DFT results

Within MACE-MPA-0 (machine-learned potential), Cd3SiTe in Pmmm (remark: doubtful: it relaxed to a cell whose proportions differ from the given one's by over 8%) is found to have a Voigt–Reuss–Hill shear modulus of 10.39 GPa and a modulus of elasticity (Hill average) of 28.45 GPa.

Within GGA-PBEsol, YB6 in Pm-3m is found to have a lowest zone-center optical phonon frequency (negative if imaginary) of 106.4 cm⁻¹.

BaSb2 in P6/mmm was studied in PET-MAD-S 1.6 (machine-learned potential), where its elastic modulus C44 equals 9.72 GPa, its Poisson's ratio (Hill) equals 0.349, its speed of sound (longitudinal, polycrystalline) equals 2.978 km/s, its shear sound speed (polycrystalline) equals 1.435 km/s and its Debye characteristic temperature from elastic data equals 144.5 K.

When GaP (F-43m) is measured, the shear modulus is 56.5 GPa and the Young's modulus is 142 GPa. Within GGA-PBEsol, GaP in Pa-3 is found to have a Voigt–Reuss–Hill shear modulus of 55.58 GPa, a modulus of elasticity (Hill average) of 135.3 GPa, an elastic modulus C11 of 151.0 GPa, an elastic modulus C12 of 44.32 GPa and an elastic modulus C44 of 57.12 GPa.

Within PET-OMat-S (machine-learned potential), IrCoGeSi in P21 (uniaxial [100] strain of +1.5%) is found to have a cell volume per atom of 13.4 Å^3/atom.

Within GGA-PBE, OsSe2 in Pnnm is found to have an incompressibility of 140 GPa.

Within GGA-PBEsol, InGe in I-4m2 is found to have a density of 7.048 g/cc, a mean distance to the closest neighbouring atom of 2.819 Å, a lattice parameter along the a axis of 5.436 Å, a c-axis lattice parameter of 2.989 Å and an average of the 6 shortest interatomic distances from the In site of 2.876 Å.

ScTaSbP in P-6m2 (uniaxial [1-100] strain of +2.4%) was studied in GGA-PBEsol, where its cell volume per atom equals 19.4 Å^3/atom.

Within GGA-PBEsol, Pb2SnTiO6 in P4/mmm (12 GPa) is found to have a cell volume per atom of 12.0 Å^3/atom.

A 2D sheet of InSe (both in-plane lattice constants changed by -0.5%) was studied in vdW-DF-cx, where its electron affinity equals 4.39 eV.

Within GGA-PBEsol, Nb3WMo3 in R3m (under biaxial strain of +1% in the (0001) plane) is found to have a DOS within ~0.2 eV of EF of 0.819 states/eV per atom, an E_strain of 3.030 meV per atom and an average in-plane normal stress (+ tensile, − compressive) of 3.171 GPa.

ZnGeN2 in R-3m was studied in GGA-PBE, where its Debye characteristic temperature from elastic data equals 616.8 K.

Tl2SbCl in P-6m2 was studied in GGA-PBE, where its DOS within ~0.2 eV of EF equals 0.435 states/eV per atom.

Within revPBE, α-Ti is found to have a DOS within ~0.2 eV of EF of 1.101 states/eV per atom.

ZrSiC2 in P3m1 (ordered, space group P3m1, 12% unlike pairs) was studied in PET-OMat-S+D3(BJ) (machine-learned potential), where its heat of formation equals -0.09 eV/atom.

Within GGA-PBEsol, InGaN2 in Cm is found to have a Voigt–Reuss–Hill shear modulus of 73.76 GPa and a modulus of elasticity (Hill average) of 191.3 GPa.

GeSi2N4 in R3m (+2.4% uniaxial strain along [1-100], other dimensions held) was studied in GGA-PBE, where its hole eff. mass (directional harmonic avg.) equals 0.849 m_0 and its uniaxial tensile stress (negative in compression) equals 13.27 GPa.

Within PET-MAD-S 1.6 (machine-learned potential), GeSn4C in Cm is found to have a heat of formation of 0.42 eV/atom.

Within HSE06@PBE, GeBi2Sb2Te7 in P3m1 (remark: doubtful: the step to a band edge, which was taken from another method's bands, may not hold here) is found to have a calculated band-gap energy of 0.48 eV.

Measurements on unstrained HfN (Fm-3m) find a band gap of 0 eV (a metal, no gap). HfN in F-43m ((001) biaxial strain, ε∥ = +2.4%, ε⊥ = 0) was studied in GGA-PBE, where its calculated band-gap energy equals 0.00 eV.

Zn4InCrO7 in P63/mmc was studied in PBE+U, where its cell volume per atom equals 12.4 Å^3/atom.

Within GGA-PBE, Al3PAs2 in P3m1 is found to have a hole eff. mass (directional harmonic avg.) of 0.291 m_0.

Ta6Mo in C2/m (uniaxial [010] strain of +2%) was studied in SevenNet-0 (machine-learned potential), where its E_strain equals 1.700 meV per atom and its uniaxial tensile stress (negative in compression) equals 1.492 GPa.

Within AM05, LaSc2SbO6 in R32 is found to have a calculated band-gap energy of 1.16 eV.